Simulation summary

With r²SCAN, we obtain for a neutral vacancy on the titanium sublattice (VTi) in orthorhombic TiSi (Cmmm) (supercell of 32 atoms) an average nearest-neighbor outward relaxation at the defect site of -0.057 Å and a maximum host-atom displacement of 0.132 Å.

With r²SCAN, we obtain for a neutral vacancy on the ruthenium sublattice (VRu) in cubic Nb₃Ru (Pm-3n) (supercell of 32 atoms) an average nearest-neighbor outward relaxation at the defect site of 0.030 Å and a maximum host-atom displacement of 0.031 Å.

With evGW0@r2SCAN, we obtain for orthorhombic AgHS (Aem2) a calculated VBM–CBM gap of 3.3 eV.

With HSE06, we obtain for orthorhombic AgNi₂GaF₈ (Cmmm) a calculated VBM–CBM gap of 3.3 eV.